Formula  Case  Functional  Remark  Result
near-interfacial Ti atom occupying one Si site in a stack of SiO2 on the polar planes of 4H-SiC  1.3 Å into the 4H-SiC from interface 2, the C face, (000-1), of 4H-SiC against SiO2, at a site bonded to 4 C, Fermi level at the VBM of 4H-SiC, against hcp Ti and Si  HISS  one site in one model; a hybrid's energy for a metal is a doubtful reference; not checked against measurements  formation energy of the +1 charge state 0.75 eV; formation energy of the 0 charge state 1.07 eV; formation energy of the -1 charge state 4.20 eV
Si vacancy near the HfO2/Si(001) interface  3.0 Å into the Si from interface 2, the lower (001) face of Si against HfO2, at a site bonded to 4 Si, Fermi level at the VBM of Si, against Si  DFT (r2SCAN)  one site in one model; not checked against measurements  formation energy of the -1 charge state 4.14 eV; formation energy of the -2 charge state 5.17 eV
near-interfacial Na_i defect in an a-HfO2/a-In3GaZn2O8 stack  0.5 Å into the amorphous In3GaZn2O8 from interface 2, bonded to 5 O + 1 Zn at charge +1, Fermi level at the VBM of amorphous In3GaZn2O8, against bcc Na  hybrid DFT (HSE06)  one site in one model; includes a wider rearrangement of the stack; a hybrid's energy for a metal is a doubtful reference; not checked against measurements  formation energy of the +1 charge state -3.09 eV
interstitial O in amorphous In-Zn oxide (In:Zn = 5:1)  at a site where it rests at charge 0 as a peroxide ion, with O bonded to Zn at 1.98 Å, Zn at 2.05 Å, In at 2.22 Å, and O bonded to Zn at 2.01 Å, In at 2.42 Å, In at 2.44 Å, Fermi level at the conduction band minimum, against ½O2  HSE06 (relaxed in HSE06)  a learned potential made the glass; not checked against measurements, and a related check on crystals missed; one site in one model; includes a lasting rearrangement of the glass  energy required to form the defect in charge state -2 -0.35 eV
atomic C adsorbed on Ru/Si-terminated CsCl-type RuSi(110) precovered with 14.4 Si per nm²  in-plane cell area 0.97 nm²  optB88-vdW//rev-vdW-DF2  the same calculation in rev-vdW-DF2 missed its lab check on clean surfaces; the surface itself rearranges  formation energy relative to CH4(g) and H2(g) 1.40 eV; change in E_ads with respect to the pristine surface (positive = less strongly bound) -0.78 eV
CH3CH2O adsorbed on the Ru(0001) surface precovered with 2.9 × 10^14 CH2CHCH2/cm²  in-plane cell area 1.02 nm²  optB88-vdW//rev-vdW-DF2  the same calculation in rev-vdW-DF2 missed its lab check on clean surfaces  reaction energy to form it from the gases CH4, H2O and H2 0.76 eV; change in E_ads with respect to the pristine surface (positive = less strongly bound) 0.14 eV
Hf on Si's site near the interface of monoclinic HfO2(001) on amorphous SiO2  6.3 Å into the amorphous SiO2 from interface 2, at a site bonded to 4 O, Fermi level at the VBM of monoclinic HfO2, against hcp Hf and Si  DFT (r2SCAN)  one site in one model; not checked against measurements  formation energy of the 0 charge state -0.87 eV
CH2OH adsorbed on the Ir(111) surface precovered with 7.8 × 10^14 CO/cm²  in-plane cell area 1.03 nm²  r²SCAN+rVV10//rev-vdW-DF2  the same calculation in rev-vdW-DF2 missed its lab check on clean surfaces; the layer rearranges into a higher form than its reference, and a lower one may exist  reaction energy to form it from the gases CH4, H2O and H2 1.04 eV; change in E_ads with respect to the pristine surface (positive = less strongly bound) 0.36 eV
H interstitial near the o-Hf0.5Zr0.5O2(100)/a-Al2O3 interface  1.4 Å into the amorphous Al2O3 from interface 1, bonded to 1 O at charge +1, bonded to 1 Hf + 1 Zr at charge -1, Fermi level at the VBM of orthorhombic Hf0.5Zr0.5O2, against H2 molecules  hybrid DFT (HSE06)  one site in one model; its depth differs with its charge; not checked against measurements  formation energy of the +1 charge state -3.72 eV; formation energy of the -1 charge state 4.87 eV
adsorbed SiH2Cl on the Si-terminated (111) surface of C54-phase TiSi2 at a CH3CH(CH3)O precoverage of 4.4 nm⁻²  in-plane cell area 1.36 nm²  optB88-vdW//rev-vdW-DF2  the same calculation in rev-vdW-DF2 missed its lab check on clean surfaces; the surface itself rearranges; the layer rearranges into a higher form than its reference, and a lower one may exist; the layer has a lower arrangement that the search missed; the search may have missed a lower arrangement of the layer  reaction energy to form it from the gases SiH4, HCl and H2 -0.27 eV; change in E_ads with respect to the pristine surface (positive = less strongly bound) 1.07 eV
single N atom on CoAl(110) (Al/Co termination) with 5.5 preadsorbed Al(CH3) per nm²  in-plane cell area 0.91 nm²  rev-vdW-DF2  this method missed its lab check on clean surfaces  formation energy relative to NH3(g) and H2(g) 0.37 eV; change in E_ads with respect to the pristine surface (positive = less strongly bound) 0.32 eV
interstitial H near the interface of amorphous Al2O3 on monolayer WSe2  0.4 Å into the monolayer WSe2 from interface 2, bonded to 1 O at charge +1, bonded to 1 Al at charge -1, Fermi level at the VBM of monolayer WSe2, against H2 molecules  HSE06+D3(BJ)  one site in one model; its depth differs with its charge; not checked against measurements  formation energy of the +1 charge state -0.63 eV
atomic H on Ni2Si(100) (δ phase, axes b < a < c, Ni-terminated) precovered with 2.9 CH2CHCH2 per square nanometre  in-plane cell area 1.05 nm²  r²SCAN+rVV10//rev-vdW-DF2  the same calculation in rev-vdW-DF2 missed its lab check on clean surfaces  formation energy with H2(g) as the reference state -0.38 eV; change in E_ads with respect to the pristine surface (positive = less strongly bound) -0.04 eV
SiFI2 on the Mo/Si-terminated (110) surface of tetragonal MoSi2  -  RPBE//rev-vdW-DF2  the same calculation in rev-vdW-DF2 missed its lab check  ΔE_f [HF(g)/SiH4(g)/HI(g)/H2(g) reference] -3.70 eV
CHCHCCO/Rh(100) adsorption system  -  r²SCAN+rVV10//rev-vdW-DF2  the same calculation in rev-vdW-DF2 missed its lab check  reaction energy to form it from the gases CH4, H2O and H2 4.57 eV
O_i defect in amorphous In-Ga-Zn oxide, cation ratio In:Ga:Zn = 2:1:2  at a site where it rests at charge 0 as a peroxide ion, with O bonded to Ga at 1.97 Å, In at 2.24 Å, and O bonded to Zn at 1.98 Å, Zn at 2.00 Å, Zn at 2.43 Å, Fermi level at the conduction band minimum, against ½O2  DD-PBE0  a learned potential made the glass; not checked against measurements, and a related check on crystals missed; one site in one model; includes a lasting rearrangement of the glass  energy required to form the defect in charge state 0 0.79 eV